[PBEsol ΔSCF on r2SCAN geometries] cadmium(II) telluride, hydrogen–vacancy complex (H_i–V_Te), charge +1, atom: Te with 4 Cd at 2.76 to 2.87 Å, 4.7 Å from the defect (remark: such values missed their lab check, which had only other elements): core-level Te 3d binding-energy shift (relative to the perfect crystal) = 0.34 eV